First-principles data

InGaZnO4 in a low-density amorphous state at 5.53 g/cm³, Ga atom (neighbours O at 1.84, 1.85 and 1.89 Å; H at 1.58 Å; nearest metal Zn at 3.01 Å; 1.58 Å from the defect) at an O vacancy holding one H (charge -1; as H on metal; the missing O was bonded to 2 In and 1 Ga; nearest metals Ga at 2.0 Å, In at 2.6 Å, In at 2.9 Å, Ga at 2.9 Å and Zn at 3.3 Å) / HSE06 on r2SCAN geometries (remark: such values missed their lab check; a learned potential made the glass; metals trap two of the electrons, and in HSE06 such forms are almost never as stable as charge +1; the sign means little, as η is near 1) / C_Q(⁷¹Ga) -17.5 MHz / asymmetry parameter η of the electric field gradient tensor 1